Calculated properties

* AlIr2V3O12 in Imm2, temperature: 300, grain: 50: r²SCAN+U 4-phonon to total scattering rate ratio τ_4ph⁻¹/τ_tot⁻¹ for heat-carrying modes (phonon BTE, r2SCAN+U, 300 K) 2.0 %, r2SCAN+U BTE phonon MFP at 50% thermal conductivity accumulation at 300 K 174.3 nm
* triclinic V₂Te₂O₇F₂ in No. 2: r²SCAN+U+rVV10 4-phonon to total scattering rate ratio τ_4ph⁻¹/τ_tot⁻¹ for heat-carrying modes (phonon BTE, r2SCAN+U, 300 K) 27.0 %, r2SCAN+U BTE phonon MFP at 50% thermal conductivity accumulation at 300 K 9.3 nm
* orthorhombic Rh₂WO₆ in No. 60: r²SCAN+U 4-phonon to total scattering rate ratio τ_4ph⁻¹/τ_tot⁻¹ for heat-carrying modes (phonon BTE, r2SCAN+U, 300 K) 2.0 %
* monoclinic CsMnCrF₇ in No. 5, temperature: 300: r²SCAN+U 4-phonon to total scattering rate ratio τ_4ph⁻¹/τ_tot⁻¹ for heat-carrying modes (phonon BTE, r2SCAN+U, 300 K) 13.3 %, r2SCAN+U BTE phonon MFP at 50% thermal conductivity accumulation at 300 K 2.5 nm
* CmVO4 in P21/c, temperature: 300: r²SCAN+U 4-phonon to total scattering rate ratio τ_4ph⁻¹/τ_tot⁻¹ for heat-carrying modes (phonon BTE, r2SCAN+U, 300 K) 9.4 %, r2SCAN+U BTE phonon MFP at 50% thermal conductivity accumulation at 300 K 13.2 nm
* Cs3NiO3 in P-1, temperature: 300: r²SCAN+U 4-phonon to total scattering rate ratio τ_4ph⁻¹/τ_tot⁻¹ for heat-carrying modes (phonon BTE, r2SCAN+U, 300 K) 22.0 %, r2SCAN+U BTE phonon MFP at 50% thermal conductivity accumulation at 300 K 5.8 nm
* trigonal MnSnSiO₆ in No. 149, temperature: 300: r²SCAN+U 4-phonon to total scattering rate ratio τ_4ph⁻¹/τ_tot⁻¹ for heat-carrying modes (phonon BTE, r2SCAN+U, 300 K) 2.3 %, r2SCAN+U BTE phonon MFP at 50% thermal conductivity accumulation at 300 K 117.3 nm
* trigonal Nb₂V₄O₉ in No. 165, temperature: 300, grain: 50: r²SCAN+U 4-phonon to total scattering rate ratio τ_4ph⁻¹/τ_tot⁻¹ for heat-carrying modes (phonon BTE, r2SCAN+U, 300 K) 5.2 %, r2SCAN+U BTE phonon MFP at 50% thermal conductivity accumulation at 300 K 54.5 nm, κ_L/κ_L,bulk for 50 nm grains at 300 K (r2SCAN+U) 48 %
* CdV4O9 in P4/n, temperature: 300: r²SCAN+U 4-phonon to total scattering rate ratio τ_4ph⁻¹/τ_tot⁻¹ for heat-carrying modes (phonon BTE, r2SCAN+U, 300 K) 7.9 %, r2SCAN+U BTE phonon MFP at 50% thermal conductivity accumulation at 300 K 28.9 nm
* tetragonal CuBeO₂ in No. 131, temperature: 300: r²SCAN+U 4-phonon to total scattering rate ratio τ_4ph⁻¹/τ_tot⁻¹ for heat-carrying modes (phonon BTE, r2SCAN+U, 300 K) 4.0 %, r2SCAN+U BTE phonon MFP at 50% thermal conductivity accumulation at 300 K 67.9 nm, increase in κ_L for isotopically pure versus natural material at 300 K in r2SCAN+U 4.9 %
* LiFe2AlRh2O8 in P43212, temperature: 300, grain: 50: r²SCAN+U 4-phonon to total scattering rate ratio τ_4ph⁻¹/τ_tot⁻¹ for heat-carrying modes (phonon BTE, r2SCAN+U, 300 K) 2.2 %, r2SCAN+U BTE phonon MFP at 50% thermal conductivity accumulation at 300 K 238.7 nm, κ_L/κ_L,bulk for 50 nm grains at 300 K (r2SCAN+U) 23 %
* rhombohedral Ni₂Pd₃O₈ in No. 166, temperature: 300: r²SCAN+U 4-phonon to total scattering rate ratio τ_4ph⁻¹/τ_tot⁻¹ for heat-carrying modes (phonon BTE, r2SCAN+U, 300 K) 5.3 %, r2SCAN+U BTE phonon MFP at 50% thermal conductivity accumulation at 300 K 46.2 nm, increase in κ_L for isotopically pure versus natural material at 300 K in r2SCAN+U 2.3 %
* trigonal Ni₂Mn₂Cr₂O₉ in No. 165, temperature: 300: r²SCAN+U 4-phonon to total scattering rate ratio τ_4ph⁻¹/τ_tot⁻¹ for heat-carrying modes (phonon BTE, r2SCAN+U, 300 K) 2.3 %, r2SCAN+U BTE phonon MFP at 50% thermal conductivity accumulation at 300 K 124.1 nm
* rhombohedral NiPtRh₂O₆ in No. 146, temperature: 300: r²SCAN+U 4-phonon to total scattering rate ratio τ_4ph⁻¹/τ_tot⁻¹ for heat-carrying modes (phonon BTE, r2SCAN+U, 300 K) 2.3 %, r2SCAN+U BTE phonon MFP at 50% thermal conductivity accumulation at 300 K 183.4 nm
* PbV4O9 in P4/n, temperature: 300: r²SCAN+U 4-phonon to total scattering rate ratio τ_4ph⁻¹/τ_tot⁻¹ for heat-carrying modes (phonon BTE, r2SCAN+U, 300 K) 8.7 %, r2SCAN+U BTE phonon MFP at 50% thermal conductivity accumulation at 300 K 30.1 nm
* tetragonal MgNiMnF₆ in No. 102, temperature: 300: r²SCAN+U 4-phonon to total scattering rate ratio τ_4ph⁻¹/τ_tot⁻¹ for heat-carrying modes (phonon BTE, r2SCAN+U, 300 K) 9.0 %, r2SCAN+U BTE phonon MFP at 50% thermal conductivity accumulation at 300 K 22.4 nm
* Rb2NpO4 in I4/mmm, temperature: 300: r²SCAN+U 4-phonon to total scattering rate ratio τ_4ph⁻¹/τ_tot⁻¹ for heat-carrying modes (phonon BTE, r2SCAN+U, 300 K) 14.0 %, r2SCAN+U BTE phonon MFP at 50% thermal conductivity accumulation at 300 K 9.3 nm
* monoclinic CaCo₆O₁₂ in No. 12, temperature: 300: r²SCAN+U 4-phonon to total scattering rate ratio τ_4ph⁻¹/τ_tot⁻¹ for heat-carrying modes (phonon BTE, r2SCAN+U, 300 K) 5.2 %, r2SCAN+U BTE phonon MFP at 50% thermal conductivity accumulation at 300 K 46.3 nm
* trigonal BaSrCu₁₂O₈ in No. 152, temperature: 300: r²SCAN+U 4-phonon to total scattering rate ratio τ_4ph⁻¹/τ_tot⁻¹ for heat-carrying modes (phonon BTE, r2SCAN+U, 300 K) 16.8 %, r2SCAN+U BTE phonon MFP at 50% thermal conductivity accumulation at 300 K 19.5 nm
* trigonal MnZr₂Cl₆ in No. 164, temperature: 300: r²SCAN+U+rVV10 4-phonon to total scattering rate ratio τ_4ph⁻¹/τ_tot⁻¹ for heat-carrying modes (phonon BTE, r2SCAN+U, 300 K) 6.0 %, r2SCAN+U BTE phonon MFP at 50% thermal conductivity accumulation at 300 K 48.7 nm
* rhombohedral WBO₃ in No. 167, temperature: 300, grain: 20: r²SCAN+U 4-phonon to total scattering rate ratio τ_4ph⁻¹/τ_tot⁻¹ for heat-carrying modes (phonon BTE, r2SCAN+U, 300 K) 3.5 %, r2SCAN+U BTE phonon MFP at 50% thermal conductivity accumulation at 300 K 93.0 nm
* cubic CrB₄O₆N in No. 216, temperature: 300, grain: 20: r²SCAN+U 4-phonon to total scattering rate ratio τ_4ph⁻¹/τ_tot⁻¹ for heat-carrying modes (phonon BTE, r2SCAN+U, 300 K) 3.1 %, r2SCAN+U BTE phonon MFP at 50% thermal conductivity accumulation at 300 K 265.0 nm
* orthorhombic MgFeF₄ in No. 65, temperature: 300: r²SCAN+U 4-phonon to total scattering rate ratio τ_4ph⁻¹/τ_tot⁻¹ for heat-carrying modes (phonon BTE, r2SCAN+U, 300 K) 13.4 %, r2SCAN+U BTE phonon MFP at 50% thermal conductivity accumulation at 300 K 14.2 nm
* MgMn(BO3)2 in R-3, temperature: 300: r²SCAN+U 4-phonon to total scattering rate ratio τ_4ph⁻¹/τ_tot⁻¹ for heat-carrying modes (phonon BTE, r2SCAN+U, 300 K) 4.0 %, r2SCAN+U BTE phonon MFP at 50% thermal conductivity accumulation at 300 K 42.0 nm